Calculated properties

We ran r2SCAN on Sc4Bi4TeSe3 (space group I4mm) (remark: doubtful: the cell and its end members may not have kept one structure) and found that its energy relative to the composition-weighted average of ScBiTe and ScBiSe in their P4/nmm forms is 14.08 meV atom⁻¹.